(10-11) ilmenite-type TiZnO3 surface, d_slab = 8.4 Å by HISS → CBM depth below vacuum 3.0 eV
Nb13Ta3 in Amm2, scandium replacing tantalum (next to 6 Nb and 2 Ta), 1/6 substitution by MACE-MPA-0 (machine-learned potential) → ΔE_sub 0.7 eV
(010) Zn3MgSeTe3 surface in Cm, d_slab = 10.7 Å by BEEF-vdW → CBM depth below vacuum 3.8 eV
Mg4Ca8Sr in C2/m, tantalum replacing calcium (14-fold site), 1/16 substitution by HSE06 → density of states N(E) averaged over approximately E_F ± 0.4 eV 0.854 states/eV per atom